Simulation summary

The (101̄0) surface plane of wurtzite gallium(III) nitride (5.6 Å slab) was studied in revPBE+D3(BJ) (remark: doubtful: it includes the strain energy of another functional's geometry), where its surface energy σ equals 2.12 J m⁻².
ordered Sn₀.₂₅Si₀.₂₅Ge₀.₅ in P3m1 was studied in PBE, where its unit-cell parameter a equals 4.158 Å and its c-axis length equals 6.896 Å.
Within PBEsol, a neutral O vacancy (site 3 of 6) in monoclinic WO3 in P21/c (32-atom cell) (remark: doubtful) is found to have a net spin magnetic moment per cell of 0.214 μ_B and a maximum spin magnetic moment on a single atom of 0.048 μ_B.
Within PBE, the (010) surface plane of C5 Hf1 Ta2 V2 in Imm2 (4.4 Å slab) is found to have a WF of 3.42 eV.
Within r2SCAN0, the (112̄0) surface plane of Pb4 S2 Se1 Te1 in R3m (4.4 Å slab) is found to have an ionization energy of 5.70 eV.
Within PBEsol, TiTaVSi6 in P2 is found to have an atomic volume of 13.6 Å³/atom.
The (010) surface plane of ordered Cd₀.₇₅Zn₀.₂₅Se in Cm (8.4 Å slab) was studied in HSE06@PBE, where its ionization energy equals 6.41 eV.
Within PBE, Zn substituting for Sn in Ag6InSn in P4/mmm (1 in 4) (remark: doubtful) is found to have a substitutional energy of 0.05 eV.
The (111) surface plane of In3 Lu1 in Pm3̄m (5.2 Å slab) was studied in PBE, where its WF equals 3.60 eV.
Within PBE+U, the (100) surface plane of cobalt difluoride (CoF₂) in P4₂/mnm (4.6 Å slab) is found to have a maximum spin magnetic moment on a single atom of 2.736 μ_B.
V_S⁰ (site 4 of 6) in Cd1 S3 Zn2 in P3m1 (relative to the pure elements, supercell of 36 atoms) was studied in PBE, where its formation enthalpy equals 1.99 eV.
The (100) surface plane of Ni1 Pt1 Si2 in Pmn2₁ (5.2 Å slab) was studied in LDA, where its mean density of states in a window of roughly ±0.4 eV centred on EF equals 0.456 states/eV per atom.
Within r²SCAN, a two-dimensional (2D) nanosheet of P1 S11 Se12 W12 (remark: doubtful) is found to have a conduction band minimum below the vacuum level of 4.98 eV.
As_S (next to 3 Ge and 3 Sc) in Ge2 S5 Sc2 in P3̄m1 (substitution level 1/20) was studied in LDA (remark: doubtful: it includes the strain energy of another functional's geometry), where its substitutional energy equals 1.55 eV.
Within PBE+D3(BJ), Mo2 S5 Te3 W2 in Cm (remark: doubtful) is found to have an electron effective mass of 0.63 m_e.
The (112̄0) surface plane of Cl1 Mg2 P1 in P6̄m2 (6.7 Å slab) was studied in PBEsol, where its surface energy σ equals 0.36 J m⁻².